hydroxylated monoclinic HfO2(-111) with terminal and bridging OH densities of 2.3 and 2.3 nm⁻² respectively, band of the antisymmetric deformation of CH3 bonded to C (2 modes per cell) at the reacting site after the step OH* + EtSH → SEt* + H2O, simulation cell of 1.3 nm²; r2SCAN+rVV10 (remark: not checked against measurements; the product may have lower forms); IIR per cell (E ⊥ surface): 5.8 km/mol
otherwise H-terminated Si(001)-2×1, band of the rock of GeH3 bonded to Ge (mixed with the rock of GeH3 bonded to Si; 2 modes per cell) at the reacting site after the step Ge2H6(g) → GeH3* + GeH3* (at neighbouring atoms of two dimers in one row (bare Si and bare Ge)), simulation cell of 2.4 nm²; GGA-PBEsol (remark: not checked against measurements; the product may have lower forms); IIR per cell (E ⊥ surface): 0.6 km/mol